DFT results

The (1 1 0) facet of β-MoNi<sub>4</sub> (12.2 Å thick film) was studied in vdW-DF2, where its WF equals 4.4 eV. WMoSi<sub>4</sub> (space group Cmmm) was studied in GGA-PBE (remark: without LO-TO splitting), where its top zone-centre optical mode equals 430 cm-1. Within GGA-PBE, the (1 1 0) facet of CaV<sub>2</sub>O<sub>6</sub> (space group C2/m) (10.3 Å thick film) is found to have a conduction band minimum below the vacuum level of 4.8 eV. Within GGA-PBEsol, the (0 1 0) facet of FeNiB<sub>2</sub> (space group Pmc2<sub>1</sub>) (3.9 Å thick film) is found to have a surface energy per unit area of 2.9 J/m^2. Within MACE-MPA-0 (machine-learned potential), Na7LiSe4 (space group P-43m) is found to have a V/N of 26 Å³/atom. Within SevenNet-0+D3(BJ) (machine-learned potential), the (0 1 0) facet of LiInF<sub>4</sub> (space group Pbcn) (17.6 Å thick film) is found to have a surface energy per unit area of 0.7 J/m^2. Within GGA-PBE, a substitutional Cu impurity (CuPt) in Pt (1-in-27 replacement) is found to have a DOS near E<sub>F</sub> (about ±0.4 eV) of 1.461 states/eV per atom. YAl<sub>2</sub>Sc<sub>4</sub>N<sub>7</sub> (space group C2/m) was studied in GGA-PBE, where its hole effective mass m<sub>h</sub>* harmonically averaged over directions equals 0.393 m_e and its E<sub>mix</sub> (ref. Y<sub>3</sub>Sc<sub>4</sub>N<sub>7</sub> and Al<sub>3</sub>Sc<sub>4</sub>N<sub>7</sub>, both C2/m) equals 70.72 meV atom⁻¹. A substitutional Al impurity at the Sn site (AlSn) in dolomite-type CaB<sub>2</sub>SnO<sub>6</sub> (1-in-4 replacement) was studied in GGA-PBE, where its net μ<sub>spin</sub> per cell equals 1 μB and its largest on-site spin moment equals 0.070 μB. In<sub>6</sub>Al<sub>2</sub>As<sub>5</sub>PSb<sub>2</sub> (space group Imm2) was studied in PET-MAD-S 1.6 (machine-learned potential), where its V/N equals 28 Å³/atom. Within GGA-PBEsol, the (1 0 0) facet of BaRh<sub>2</sub>AsP (space group I4mm) (4.0 Å thick film) is found to have a WF of 4.4 eV. TiSiO<sub>4</sub> (space group Pmc2<sub>1</sub>) was studied in r²SCAN (remark: doubtful), where its c equals 5.122 Å. Within LDA, the (11-20) facet of CuPt-ordered GaAlAs<sub>2</sub> (space group R3m) (16.0 Å thick film) is found to have an IP of 5.3 eV. A free-standing 2D crystal of Nb<sub>4</sub>Se<sub>3</sub>S<sub>5</sub> was studied in GGA-PBEsol (remark: doubtful: the cell and its end members may not have kept one structure), where its alloy formation energy referenced to the corresponding NbS<sub>2</sub> and NbSe<sub>2</sub> sheets equals -5.084 meV atom⁻¹. Within GGA-PBEsol, the (1 0 0) facet of Bi<sub>2</sub>OSe<sub>2</sub> (space group P4/nmm) (6.1 Å thick film) is found to have a surface energy per unit area of 0.6 J/m^2. Within r²SCAN, SnO2 (space group P3121) (remark: doubtful: it includes the strain energy of another functional's geometry) is found to have a formation energy of -1.5 eV per atom. Experimentally, SnO2 (rutile, P42/mnm) has a formation enthalpy of -138.8 kcal/mol. Within GGA-PBE, the (0 0 1) facet of wolframite-type MgWO<sub>4</sub> (10.0 Å thick film) is found to have a surface energy per unit area of 1.0 J/m^2. B substituting for C (site 2 of 2) in Si3CGe2 (space group Cm) (1 in 6) was studied in r²SCAN, where its DOS near E<sub>F</sub> (about ±0.4 eV) equals 0.076 states/eV per atom. Within HSE, the (11-20) facet of LiMgH<sub>3</sub> (space group R3c) (7.4 Å thick film) is found to have a theoretical minimum direct band gap of 4.307 eV. Within revPBE, the (0 0 1) facet of rock-salt ZrN (18.2 Å thick film) is found to have a WF of 2.0 eV. In the lab, ZrN (Fm-3m) shows a work function of 3.9 eV. c-BAs was studied in GGA-PBE, where its lattice parameter along the a axis equals 4.817 Å, its theoretical density equals 5.096 g/cm³, its nearest-neighbor distance averaged over all atoms equals 2.086 Å and its mean separation ⟨d⟩ between arsenic and its 4 closest neighbors equals 2.086 Å. Experimentally, BAs (F-43m) has a = 4.777 Å and a density of 5.22 g/cm³ (zincblende, 300 K). Within LDA, a thin film exposing the (11-20) face of VB<sub>2</sub> (approx. thickness 8 Å, Ta instead of the outermost V) is found to have a theoretical E<sub>gap</sub> of 0.0 eV. Within r²SCAN, the (001) surface of Ta3N5 (space group Cmcm) (10.3 Å film) is found to have a conduction band minimum below the vacuum level of 3.4 eV. TiMo (space group Cmmm) was studied in LDA, where its V/N equals 15 Å³/atom. The (10-10) facet of 4H-ZnSe (10.3 Å thick film) was studied in Stillinger-Weber (force field), where its surface energy per unit area equals 0.8 J/m^2. Measurements on ZnSe (F-43m) find a surface energy of 0.6 J/m² ((110) face, fracture energy, fracture experiments). A sheet of In4TeSeS2 (space group Pm) (2 layers) was studied in rev-vdW-DF2 (remark: doubtful), where its IP equals 6.0 eV. The (1 0 0) facet of CsAlBr<sub>4</sub> (space group Pnma) (12.6 Å thick film) was studied in GGA-PBEsol, where its surface energy per unit area equals 0.1 J/m^2. Within WC, GaB<sub>2</sub>As<sub>3</sub> (space group P3m1) is found to have a DOS near E<sub>F</sub> (about ±0.4 eV) of 0.098 states/eV per atom. Within GGA-PBEsol, a substitutional Au impurity at the Mg site (AuMg) in η-MgZn<sub>2</sub> (space group P6<sub>3</sub>/mmc) (1-in-12 replacement) is found to have a lattice parameter along the a axis of 5.114 Å, a c of 8.339 Å, a mean dopant-site bond length (CN = 16) of 3.008 Å and a lattice volume change on a per-atom basis of -0.863 %. Within GGA-PBEsol, PtNiSi<sub>2</sub> (space group Pmn2<sub>1</sub>) (remark: doubtful: it includes the strain energy of another functional's geometry) is found to have a formation energy of -0.6 eV per atom. Within MACE-MPA-0 (machine-learned potential), a neutral K interstitial (K<sub>i</sub>) in KNaTe (space group Pnma) (24 atoms per supercell, pure elements as reference) is found to have a ΔE<sub>f</sub> of 0.8 eV. Within SevenNet-0 (machine-learned potential), a substitutional Si impurity at the N site (SiN) (next to 2 Ga and 2 In) in In<sub>2</sub>GaN<sub>2</sub>As (space group C2) (1-in-10 replacement) is found to have a substitution energy of 0.5 eV.